Computed values

compound, symmetry, system, theory, lowest barrier to long-range interstitial H migration with the HSE06 hybrid functional [eV]
Al1 Ca2 Ga1 O5, No. 62, "ion: H, by: interstitial, directions: 1", "HSE06 (on a learned potential's structures, which DFT didn't relax again where its forces were small, with any size correction from that potential's own relaxations, and in HSE06's lattice)", 0.32
Ba4 O12 Ti1 Zr3, No. 107, -, "HSE06 (on a learned potential's structures, which DFT didn't relax again where its forces were small, with any size correction from that potential's own relaxations, and in HSE06's lattice)", 0.86
rhombohedral BaTiO3, -, "ion: H, by: interstitial, directions: 1", "a search for hops corrected in HSE06 (with a learned potential, which alone relaxed some or all structures)", 0.48
Ga2 O9 V4, No. 165, -, "HSE06 (on a learned potential's structures, which DFT didn't relax again where its forces were small, with any size correction from that potential's own relaxations, and in HSE06's lattice)", 0.71